First-principles data

Calculations on Y-site Sb (Sb$_\text{Y}$) in C-type yttrium oxide (on Y bonded to 6 O at 2.28 Å on average, magnetization 1 μB per cell at charge -1 and 0 μB per cell at charge -2) with DD-r2SCAN (remark: one charge is never the lowest (negative U); such values missed their lab check) yield a vertical emission energy for radiative electron capture at charge state -1 of 0.67 eV and an E$_{opt}$ (vertical), electron photoionization to the conduction band from charge -2 of 2.96 eV.

With HISS, we obtain for a Ta–H defect pair (Ta$_\text{Hf}$–H$_\text{i}$) in m-hafnium oxide (total spin moment of 1 μB in the +1 charge state and 0 μB in the 0 charge state, with a metastable structure in the +1 charge state) (remark: one charge is never the lowest (negative U); a lower electronic state was found; the host also self-traps holes; such values missed their lab check) an E$_{em}$^vert (h⁺ capture, initial q = 0) of 1.12 eV.

Calculations on an Al–vacancy defect pair (Al$_\text{Ga}$–Va$_\text{N}$) in wurtzite gallium nitride (P6$_{3}$mc, no. 186) (μ$_{tot}$(q = +3) = 0 μB, μ$_{tot}$(q = +2) = 1 μB) with DD-r2SCAN (remark: one charge is never the lowest (negative U); the pair isn't bound at some charges; such values missed their lab check) yield a vertical emission energy for radiative electron capture at charge state +3 of 1.82 eV and a vertical photoionization energy for hole emission from charge state +3 of 1.87 eV.

With r²SCAN, we obtain for Mg on Si's site next to Si on N's site in beta-Si3N4 (P63/m) (on the N site with 3 Si neighbours at a mean 1.74 Å, net spin 0 μB at charge -1 and 1 μB at charge -2, in a metastable form at charge -1) (remark: such energies were too low in their lab check) a vertical emission energy for radiative electron capture at charge state -1 of 0.35 eV, an E$_{opt}$ (vertical), electron photoionization to the conduction band from charge -2 of 2.83 eV, an E$_{em}$^vert (h⁺ capture, initial q = -2) of 2.16 eV and a vertical photoionization energy for hole emission from charge state -1 of 4.64 eV.

Calculations on C on O's site in monoclinic ZrO2 (P21/c) (on the O site with 4 Zr neighbours at a mean 2.21 Å, net spin 1 μB at charge -1 and 0 μB at charge -2) with HISS (remark: one charge is never the lowest (negative U); such values missed their lab check) yield a vertical emission energy for radiative electron capture at charge state -1 of 1.64 eV and an E$_{opt}$ (vertical), electron photoionization to the conduction band from charge -2 of 3.65 eV.

With HISS, we obtain for a F–vacancy defect pair (F$_\text{O}$–Va$_\text{O}$) in sapphire (alumina) (total spin moment of 0 μB in the +1 charge state and 1 μB in the 0 charge state, with a metastable structure in the +1 charge state) (remark: such values missed their lab check) a vertical emission energy for radiative electron capture at charge state +1 of 0.13 eV, an E$_{opt}$ (vertical), electron photoionization to the conduction band from charge 0 of 3.83 eV, an E$_{em}$^vert (h⁺ capture, initial q = 0) of 5.62 eV and a vertical photoionization energy for hole emission from charge state +1 of 9.31 eV.

Calculations on Ti-site Fe (Fe$_\text{Ti}$) in rutile titanium dioxide (P4$_{2}$/mnm, no. 136) (μ$_{tot}$(q = -1) = 5 μB, μ$_{tot}$(q = -2) = 4 μB) with HISS (remark: depends on the cell's size; such values missed their lab check) yield a vertical emission energy for radiative electron capture at charge state -1 of 0.28 eV and an E$_{opt}$ (vertical), electron photoionization to the conduction band from charge -2 of 2.21 eV.

With DD-r2SCAN, we obtain for Si-site W (W$_\text{Si}$) in 3C-silicon carbide (μ$_{tot}$(q = +2) = 0 μB, μ$_{tot}$(q = +1) = 1 μB) (remark: such values missed their lab check) a vertical emission energy for radiative electron capture at charge state +2 of 1.06 eV, an E$_{opt}$ (vertical), electron photoionization to the conduction band from charge +1 of 1.73 eV, an E$_{em}$^vert (h⁺ capture, initial q = +1) of 0.87 eV and a vertical photoionization energy for hole emission from charge state +2 of 1.54 eV.

Calculations on Ti on In's site next to a vacancy of O in bixbyite In2O3 (Ia-3) (on the In site with 6 O neighbours at a mean 2.19 Å, net spin 1 μB at charge +2 and 0 μB at charge +1, in a metastable form at charge +1) with HISS (remark: a lower state was found; one charge is never the lowest (negative U); the pair isn't bound at some charges; the host also self-traps holes; such values missed their lab check) yield an E$_{em}$^vert (h⁺ capture, initial q = +1) of 2.34 eV.

With DD-r2SCAN, we obtain for Si on Ga's site next to a vacancy of In in InGaZnO4 (P2/m) (with its cations ordered, on the In site with 6 O neighbours at a mean 2.19 Å, net spin 2 μB at charge +2 and 1 μB at charge +1) (remark: the same atoms are lower as another defect; such values missed their lab check) a vertical emission energy for radiative electron capture at charge state +2 of 1.59 eV, an E$_{opt}$ (vertical), electron photoionization to the conduction band from charge +1 of 4.07 eV and a vertical photoionization energy for hole emission from charge state +2 of 2.49 eV.

Calculations on an Al–In defect pair (Al$_\text{Si}$–In$_\text{Si}$) in diamond cubic silicon (μ$_{tot}$(q = 0) = 0 μB, μ$_{tot}$(q = -1) = 1 μB) with HISS (remark: such values missed their lab check) yield a vertical emission energy for radiative electron capture at charge state 0 of 0.33 eV, an E$_{opt}$ (vertical), electron photoionization to the conduction band from charge -1 of 0.88 eV, an E$_{em}$^vert (h⁺ capture, initial q = -1) of 0.53 eV and a vertical photoionization energy for hole emission from charge state 0 of 1.09 eV.

Calculations on O-site N (N$_\text{O}$) in ordered Hf$_{0.5}$Zr$_{0.5}$O$_{2}$ (Pc, no. 7) (O site, CN = 2 Hf + 1 Zr, ⟨d⟩ = 2.11 Å, M = 1 μB (q = 0) and 0 μB (q = -1), metastable geometry for q = -1) with r²SCAN (remark: one charge is never the lowest (negative U); such energies were too low in their lab check) yield a vertical emission energy for radiative electron capture at charge state 0 of 1.79 eV and an E$_{opt}$ (vertical), electron photoionization to the conduction band from charge -1 of 4.02 eV.

Calculations on a Ga–vacancy defect pair (Ga$_\text{Al}$–Va$_\text{Al}$) in wurtzite aluminum nitride (μ$_{tot}$(q = +1) = 2 μB, μ$_{tot}$(q = 0) = 3 μB) with HSE (remark: may be a broken-symmetry spin state; such energies were too low in their lab check) yield a vertical emission energy for radiative electron capture at charge state +1 of 4.14 eV, an E$_{opt}$ (vertical), electron photoionization to the conduction band from charge 0 of 5.03 eV, an E$_{em}$^vert (h⁺ capture, initial q = 0) of 0.56 eV and a vertical photoionization energy for hole emission from charge state +1 of 1.45 eV.

With r²SCAN, we obtain for a germanium divacancy (Va$_\text{Ge}$–Va$_\text{Ge}$) in zinc-blende Si$_{0.5}$Ge$_{0.5}$ (F$\bar{4}$3m, no. 216) (atomically ordered alloy, net magnetization 0 μB/cell (q = 0), 1 μB/cell (q = -1)) (remark: the same atoms are lower as another defect; the spin is unsure; may be a broken-symmetry spin state; such energies were too low in their lab check) a vertical emission energy for radiative electron capture at charge state 0 of 0.42 eV, an E$_{opt}$ (vertical), electron photoionization to the conduction band from charge -1 of 0.64 eV, an E$_{em}$^vert (h⁺ capture, initial q = -1) of 0.13 eV and a vertical photoionization energy for hole emission from charge state 0 of 0.36 eV.